Calculations on Ca2AlTiSi2O9F in P1 with r2SCAN (remark: signs depend on the cell's orientation) yield a piezoelectric charge coefficient d21 of 0.3 pC/N, a piezoelectric charge coefficient d22 of -0.1 pC/N, a piezoelectric charge coefficient d23 of -0.2 pC/N, a piezoelectric charge coefficient d24 of -0.8 pC/N, a piezoelectric charge coefficient d25 of -0.4 pC/N and a piezoelectric charge coefficient d26 of 0.9 pC/N.
Calculations on MgAs2 in I4_122 with r2SCAN (remark: signs depend on the cell's orientation) yield a piezoelectric charge coefficient d14 of 2.1 pC/N.
Calculations on NaSb3F10 in P63 with r2SCAN (remark: signs depend on the cell's orientation) yield a piezoelectric charge coefficient d14 of 4.2 pC/N, a piezoelectric charge coefficient d15 of -28.1 pC/N, a piezoelectric charge coefficient d31 of 1.8 pC/N and a piezoelectric charge coefficient d33 of -27.9 pC/N.
Calculations on YIn(AsO4)2 in I-4m2 with r2SCAN (remark: signs depend on the cell's orientation) yield a piezoelectric charge coefficient d15 of 1.0 pC/N and a piezoelectric charge coefficient d31 of 0.2 pC/N.
Calculations on Ca2CuRh3O8 in Cm with PBEsol+U (remark: signs depend on the cell's orientation) yield a piezoelectric charge coefficient d11 of 9.2 pC/N, a piezoelectric charge coefficient d12 of -2.2 pC/N, a piezoelectric charge coefficient d13 of 1.1 pC/N, a piezoelectric charge coefficient d15 of 69.1 pC/N, a piezoelectric charge coefficient d24 of 18.6 pC/N and a piezoelectric charge coefficient d26 of 7.2 pC/N.
Calculations on Ba2MgAsP in Cmc21 with r2SCAN+rVV10 and r2SCAN (remark: signs depend on the cell's orientation) yield a piezoelectric charge coefficient d15 of -2.4 pC/N, a piezoelectric charge coefficient d24 of -15.3 pC/N, a piezoelectric charge coefficient d31 of -1.5 pC/N, a piezoelectric charge coefficient d32 of -13.1 pC/N and a piezoelectric charge coefficient d33 of 15.8 pC/N.
With r2SCAN, we obtain for La2Mo3O12 in P-42_1m (remark: signs depend on the cell's orientation) a piezoelectric charge coefficient d14 of 6.7 pC/N and a piezoelectric charge coefficient d36 of 0.1 pC/N.
Calculations on Ag2AlAsS4 in P1 with r2SCAN (remark: signs depend on the cell's orientation) yield a piezoelectric charge coefficient d11 of 17.2 pC/N, a piezoelectric charge coefficient d12 of 7.2 pC/N, a piezoelectric charge coefficient d13 of -8.2 pC/N, a piezoelectric charge coefficient d14 of 5.7 pC/N, a piezoelectric charge coefficient d15 of -9.0 pC/N and a piezoelectric charge coefficient d16 of 8.7 pC/N.